Q: What does the study of adsorption in the RPA (on RPBE's orbitals and r²SCAN+rVV10's structures) give for a monoclinic HfO8PbTi2(010) slab (C2/c) (sites: 1)?
A: The E_ads^RPA(H2O) is -1.10 eV.

Task: estimate the RPA, on RPBE's structures result for a hexagonal CoIr4(0001) slab (P63/mmc) (sites: 1).
Answer: E_ads^RPA(H2O) -0.04 eV, E_ads^RPA(NH3) -0.82 eV and E_ads(H2O) − E_ads(NH3) (RPA) 0.78 eV

Q: What does RPA, on RPBE's structures give for the (0001) surface of Li2Ni2Ga3 (R-3m) (sites: 1)?
A: The E_ads^RPA(H2O) is -0.47 eV.